HSE gives Wadsley–Roth Nb12WO33 (+1% biaxial strain in the (100) plane, other dimensions held) a calculated minimum direct energy gap of 3.611 eV, a strain energy E_s of 3.311 meV/atom and a half-trace of the in-plane stress tensor (compression negative) of 3.827 GPa.
PBE0 predicts that ruthenium(VIII) oxide (C2/c, No. 15) (-3% biaxial strain in the (100) plane) has a calculated minimum direct energy gap of 4.228 eV.
HSE06@PBE predicts that Ge4 Si7 Sn1 (Cm, No. 8) has a calculated minimum direct energy gap of 0.797 eV.
HSE gives Ca4N2HCl (R-3m) (on the lattice of Sr4N2HCl) a calculated minimum direct energy gap of 3.177 eV.
r²SCAN predicts that Hf1 O6 Sc1 Ta1 (P-31c, No. 163) (-2.25% biaxial strain in the (0001) plane, other dimensions held) has a calculated minimum direct energy gap of 4.369 eV.
GGA-PBEsol gives lanthanum hafnium oxide (C2/m, No. 12) a calculated minimum direct energy gap of 4.232 eV.
r²SCAN predicts that BWO (C2/m, No. 12) has a calculated minimum direct energy gap of 2.547 eV.
HSE gives silver(I) dicyanamide (Pnma, No. 62) (+2.4% biaxial strain in the (100) plane, other dimensions held) a calculated minimum direct energy gap of 5.101 eV.